Within LDA, monoclinic Cu2MgGeS2Se2 (C2) is found to have a hole mass (harmonic mean over directions) of 0.217 m_e.
tetragonal Li2InBS4 (I-4) was studied in WC, where its electron effective mass equals 0.39 m_e.
tetragonal Ca4SnTe5 (calcium tin telluride) (I4/mmm) (under 3 GPa pressure) was studied in r²SCAN, where its volume equals 30.6 Å³/atom.
monoclinic Ba3Sr2CdO6 (barium strontium cadmium oxide) (C2) was studied in MACE-MPA-0+D3(BJ) (machine-learned potential), where its lowest optical phonon at the zone centre (negative if imaginary) equals 66.42 cm⁻¹.